DFT results

| crystal | symmetry | system | functional | remark | result |
|---|---|---|---|---|---|
| low-density amorphous InGaZnO4 (4.75 g/cm³) | - | metal with a share of the trapped electrons at interstitial H (charge -1; with two electrons trapped on metals) | r2SCAN ΔSCF | not checked against measurements; a learned potential made the glass; without the cell's charged background, about 0.2 eV higher per unit of positive charge; some sites may ionize in a larger cell; some sites aren't minima in HSE06; some sites include a lasting rearrangement of the glass; most sites are probably less stable than at charge +1 | average Zn 2p binding energy shift for 8 sites occupied by Zn, with respect to the Zn average in the defect-free film -0.15 eV; lowest shift in Zn 2p core-electron binding energy (ΔCEBE) among 8 zinc sites, measured from the zinc mean in the defect-free film -0.43 eV; Zn 2p core-level binding energy shift relative to the Zn average in the defect-free film (maximum over 8 sites where the atom is Zn) 0.23 eV |
| zinc-blende ZnS | F-43m | scandium on the zinc site, charge +1, atom: Zn with 4 S at 2.31 to 2.38 Å, 3.9 Å from the defect | PBEsol ΔSCF on r2SCAN geometries | such values missed their lab check, which had only other elements | ΔBE(Zn 2p) vs. defect-free bulk 0.41 eV |
| amorphous Ga-Zn oxide (Ga:Zn = 2:1) | - | Zn atom (neighbours O at 1.91, 1.96, 1.98 and 2.14 Å; nearest metal Ga at 3.17 Å; 2.46 Å from the defect) at interstitial H (charge +1; as a hydroxyl; nearest metals Ga at 2.4 Å, Zn at 2.5 Å, Zn at 2.6 Å, Ga at 2.8 Å and Ga at 3.1 Å) | HSE06 ΔSCF on r2SCAN geometries | not checked against measurements; a learned potential made the glass; without the cell's charged background, about 0.2 eV higher per unit of positive charge | ΔBE(Zn 2p) relative to the Zn mean in the defect-free film 0.64 eV |
| In-Ga-Zn oxide (amorphous, 1:1:4 metal atomic ratio) | - | Zn atom (with a share of the trapped electrons; neighbours O at 1.93, 2.07 and 2.08 Å; nearest metal Zn at 2.59 Å; 1.62 Å from the defect) at an O vacancy (charge 0; the missing O was bonded to 4 Zn; nearest metals Zn at 1.6 Å, Zn at 1.7 Å, Zn at 1.8 Å, Zn at 1.8 Å and Ga at 3.5 Å) | LAK ΔSCF on r2SCAN geometries | not checked against measurements; a learned potential made the glass | ΔBE(Zn 2p) relative to the Zn mean in the defect-free film 0.55 eV |
| In-Ga-Zn oxide (amorphous, 3:1:2 metal atomic ratio) | - | Zn atom (neighbours O at 1.95, 1.97 and 2.00 Å; H at 1.64 Å; nearest metal Zn at 3.12 Å; 1.64 Å from the defect) at two interstitial H from a split H2 (charge 0; as one H on metal and a hydroxyl; the metals nearest to either H are Zn at 1.6 Å, Zn at 1.9 Å, Ga at 2.3 Å, Zn at 2.5 Å and In at 2.7 Å) | HSE06 ΔSCF on r2SCAN geometries | not checked against measurements; a learned potential made the glass; includes a lasting rearrangement of the glass | ΔBE(Zn 2p) relative to the Zn mean in the defect-free film 0.12 eV |
| amorphous Ga-Zn oxide (Ga:Zn = 1:5) | - | Zn atom (neighbours O at 1.97, 2.01 and 2.07 Å; H at 1.62 Å; nearest metal Zn at 2.82 Å; 1.62 Å from the defect) at interstitial H (charge -1; as H on metal; nearest metals Zn at 1.6 Å, Zn at 1.7 Å, Zn at 2.5 Å, Zn at 3.0 Å and Ga at 3.0 Å) | HSE06 ΔSCF on r2SCAN geometries | not checked against measurements; a learned potential made the glass; usually not the lowest form at this charge; includes a lasting rearrangement of the glass; without the cell's charged background, about 0.2 eV higher per unit of positive charge | ΔBE(Zn 2p) relative to the Zn mean in the defect-free film 0.00 eV |
| gallium zinc oxide (amorphous, 1 Ga per 1 Zn) | - | Zn atom (with a share of the trapped electrons; neighbours O at 2.05, 2.14 and 2.26 Å; nearest metal Zn at 2.42 Å; 4.21 Å from the defect) at an O vacancy holding one H (charge -1; as H on metal; the missing O was bonded to 1 Ga and 2 Zn; nearest metals Ga at 1.7 Å, Zn at 2.0 Å, Zn at 2.3 Å, Zn at 2.8 Å and Ga at 3.6 Å) | r2SCAN ΔSCF | not checked against measurements; a learned potential made the glass; it may ionize in a larger cell; metals trap two of the electrons; without the cell's charged background, about 0.2 eV higher per unit of positive charge | ΔBE(Zn 2p) relative to the Zn mean in the defect-free film -0.20 eV |
| In-Ga-Zn oxide (amorphous, 1:2:1 metal atomic ratio) | - | Zn atom (neighbours O at 1.94, 2.03 and 2.05 Å; H at 1.64 Å; nearest metal Ga at 3.15 Å; 1.64 Å from the defect) at interstitial H (charge -1; as H on metal; nearest metals Zn at 1.6 Å, Ga at 1.9 Å, Ga at 3.0 Å, Ga at 3.1 Å and Ga at 3.2 Å) | HSE06 ΔSCF on r2SCAN geometries | not checked against measurements; a learned potential made the glass; usually not the lowest form at this charge; without the cell's charged background, about 0.2 eV higher per unit of positive charge | ΔBE(Zn 2p) relative to the Zn mean in the defect-free film -0.14 eV |